Simulation summary

VSn<sub>2</sub>O<sub>4</sub>F in #2 by r2SCAN+rVV10 => maximum local moment m<sub>max</sub> 1.33 μ_B, μ_0M_s 0.00 T, abs(P(E<sub>F</sub>)) 0.00 %, energy gain of the FM state over the most stable alternative spin configuration -45 meV per magnetic atom
InNi<sub>2</sub>V<sub>2</sub> in #127 by r²SCAN => maximum local moment m<sub>max</sub> 1.32 μ_B, μ_0M_s 0.00 T, abs(P(E<sub>F</sub>)) 0.00 %, energy gain of the FM state over the most stable alternative spin configuration -52 meV per magnetic atom
BiRuO5 in P-1 by r2SCAN+rVV10 => maximum local moment m<sub>max</sub> 0.44 μ_B, μ_0M_s 0.00 T, energy gain of the FM state over the most stable alternative spin configuration -9 meV per magnetic atom
AuFeSi<sub>2</sub> in #123 by r²SCAN => maximum local moment m<sub>max</sub> 1.41 μ_B, μ_0M_s 0.00 T, abs(P(E<sub>F</sub>)) 0.00 %, energy gain of the FM state over the most stable alternative spin configuration -35 meV per magnetic atom
CuSrC in #2 by r²SCAN (remark: the magnetic order is undecided) => maximum local moment m<sub>max</sub> 0.03 μ_B, μ_0M_s 0.01 T, abs(P(E<sub>F</sub>)) 0.00 %
VHfCuO<sub>5</sub> in #2 by r²SCAN => maximum local moment m<sub>max</sub> 0.81 μ_B, μ_0M_s 0.00 T, abs(P(E<sub>F</sub>)) 100 %
VPt2Sb3 in Cm by r2SCAN+rVV10 => maximum local moment m<sub>max</sub> 1.68 μ_B, μ_0M_s 0.01 T, abs(P(E<sub>F</sub>)) 2 %
SnNi<sub>3</sub>O<sub>5</sub> in #162 by r2SCAN+U+rVV10 => maximum local moment m<sub>max</sub> 1.67 μ_B, μ_0M_s 0.00 T, energy gain of the FM state over the most stable alternative spin configuration -56 meV per magnetic atom
Pd<sub>2</sub>IrMn<sub>2</sub> in #65 by r²SCAN (remark: the magnetic order is undecided) => maximum local moment m<sub>max</sub> 3.85 μ_B, μ_0M_s 0.09 T, abs(P(E<sub>F</sub>)) 13 %, energy gain of the FM state over the most stable alternative spin configuration -211 meV per magnetic atom
Sr2DyOsO6 in C2/m by r²SCAN (remark: 4f moments left out) => maximum local moment m<sub>max</sub> 1.38 μ_B, μ_0M_s 0.00 T, energy gain of the FM state over the most stable alternative spin configuration -51 meV per magnetic atom
Tc<sub>2</sub>Mo<sub>2</sub>Li<sub>3</sub>NaO<sub>12</sub> in #201 by r2SCAN+U => maximum local moment m<sub>max</sub> 1.41 μ_B, μ_0M_s 0.00 T, energy gain of the FM state over the most stable alternative spin configuration -159 meV per magnetic atom
CsCl-type HfN in #221 by r²SCAN => maximum local moment m<sub>max</sub> 0.07 μ_B, μ_0M_s 0.07 T, abs(P(E<sub>F</sub>)) 18 %
PtNi<sub>7</sub>Co<sub>4</sub>H in #123 by r²SCAN => maximum local moment m<sub>max</sub> 2.03 μ_B, μ_0M_s 1.07 T, abs(P(E<sub>F</sub>)) 65 %, energy gain of the FM state over the most stable alternative spin configuration 16 meV per magnetic atom
Zn<sub>3</sub>Cu<sub>2</sub>O<sub>4</sub> in #164 by r²SCAN (remark: the magnetic order is undecided) => maximum local moment m<sub>max</sub> 0.10 μ_B, μ_0M_s 0.03 T, abs(P(E<sub>F</sub>)) 82 %
InVNbTi in #123 by r²SCAN => maximum local moment m<sub>max</sub> 2.22 μ_B, μ_0M_s 0.00 T, abs(P(E<sub>F</sub>)) 0.00 %, energy gain of the FM state over the most stable alternative spin configuration -324 meV per magnetic atom
ScFeGeSe<sub>5</sub> in #2 by r2SCAN+rVV10 => maximum local moment m<sub>max</sub> 3.54 μ_B, μ_0M_s 0.00 T, abs(P(E<sub>F</sub>)) 0.00 %, energy gain of the FM state over the most stable alternative spin configuration -90 meV per magnetic atom
CrTiSi<sub>2</sub> in #31 by r²SCAN => maximum local moment m<sub>max</sub> 2.30 μ_B, μ_0M_s 0.42 T, abs(P(E<sub>F</sub>)) 38 %, energy gain of the FM state over the most stable alternative spin configuration 27 meV per magnetic atom
AlZnMn<sub>6</sub>Nb<sub>4</sub> in #164 by r²SCAN => maximum local moment m<sub>max</sub> 2.95 μ_B, μ_0M_s 0.00 T, abs(P(E<sub>F</sub>)) 0.00 %, energy gain of the FM state over the most stable alternative spin configuration -211 meV per magnetic atom
Cu7PdO6 in C2/m by r2SCAN+U => maximum local moment m<sub>max</sub> 0.65 μ_B, μ_0M_s 0.00 T, energy gain of the FM state over the most stable alternative spin configuration -19 meV per magnetic atom
PtPdNi<sub>4</sub> in #38 by r²SCAN => maximum local moment m<sub>max</sub> 0.95 μ_B, μ_0M_s 0.64 T, abs(P(E<sub>F</sub>)) 77 %, energy gain of the FM state over the most stable alternative spin configuration 40 meV per magnetic atom
Fe<sub>22</sub>Zn<sub>7</sub>O<sub>40</sub> in #1 by r2SCAN+U => maximum local moment m<sub>max</sub> 4.00 μ_B, energy gain of the FM state over the most stable alternative spin configuration -95 meV per magnetic atom
Fe9(OH)27·5H2O in P1 by r2SCAN+U+rVV10 (remark: the magnetic order is undecided) => maximum local moment m<sub>max</sub> 4.02 μ_B, μ_0M_s 0.10 T, energy gain of the FM state over the most stable alternative spin configuration -107 meV per magnetic atom
NiAgLi<sub>4</sub>O<sub>3</sub> in #123 by r²SCAN (remark: the magnetic order is undecided) => maximum local moment m<sub>max</sub> 0.78 μ_B, μ_0M_s 0.00 T, abs(P(E<sub>F</sub>)) 0.00 %, energy gain of the FM state over the most stable alternative spin configuration -2 meV per magnetic atom
CoHf<sub>2</sub>SrP<sub>4</sub> in #65 by r²SCAN => maximum local moment m<sub>max</sub> 0.95 μ_B, μ_0M_s 0.00 T, abs(P(E<sub>F</sub>)) 0.00 %, energy gain of the FM state over the most stable alternative spin configuration -24 meV per magnetic atom
Mn3FeIr2 in Amm2 by r²SCAN => maximum local moment m<sub>max</sub> 3.61 μ_B, μ_0M_s 0.06 T, abs(P(E<sub>F</sub>)) 37 %, energy gain of the FM state over the most stable alternative spin configuration -165 meV per magnetic atom
IrCo<sub>6</sub> in #225 by r²SCAN => maximum local moment m<sub>max</sub> 2.00 μ_B, μ_0M_s 1.57 T, abs(P(E<sub>F</sub>)) 61 %, energy gain of the FM state over the most stable alternative spin configuration 139 meV per magnetic atom
Ru<sub>2</sub>MgO<sub>5</sub> in #14 by r²SCAN => maximum local moment m<sub>max</sub> 0.80 μ_B, μ_0M_s 0.00 T, abs(P(E<sub>F</sub>)) 0.00 %, energy gain of the FM state over the most stable alternative spin configuration -16 meV per magnetic atom
FeCoBa<sub>4</sub>N<sub>4</sub> in #8 by HSE06 (remark: the magnetic order is undecided) => maximum local moment m<sub>max</sub> 2.91 μ_B, μ_0M_s 0.00 T, energy gain of the FM state over the most stable alternative spin configuration -276 meV per magnetic atom
CuSiO<sub>3</sub> in #189 by r2SCAN+U+rVV10 (remark: the magnetic order is undecided) => maximum local moment m<sub>max</sub> 0.74 μ_B, μ_0M_s 0.06 T, energy gain of the FM state over the most stable alternative spin configuration -1 meV per magnetic atom
Sc2CrMoN5 in P21/c by r²SCAN => maximum local moment m<sub>max</sub> 2.18 μ_B, μ_0M_s 0.00 T, energy gain of the FM state over the most stable alternative spin configuration -41 meV per magnetic atom
Ce2Co3P2N2 in I4/mmm by r2SCAN+rVV10 => maximum local moment m<sub>max</sub> 1.38 μ_B, μ_0M_s 0.09 T, abs(P(E<sub>F</sub>)) 52 %
MnBiF<sub>6</sub> in #14 by r2SCAN+U+rVV10 (remark: the magnetic order is undecided) => maximum local moment m<sub>max</sub> 3.30 μ_B, μ_0M_s 0.00 T, energy gain of the FM state over the most stable alternative spin configuration 0.0 meV per magnetic atom